Calculated properties

The (311) surface of W3NiGa2C (Fd-3m) (no spin) was studied in DFT (r2SCAN), where its surface energy equals 2.43 J m-2. The (011) surface of MnP-type PtGe (Pnma) was studied in DFT (r2SCAN), where its surface energy equals 0.96 J m-2. The (001) surface of Tl2CdTe4 (I-4) was studied in r²SCAN+rVV10, where its surface energy equals 0.31 J m-2. The (01-12) surface of Cu5O3 (P-3m1) was studied in DFT (r2SCAN), where its surface energy equals 0.41 J m-2.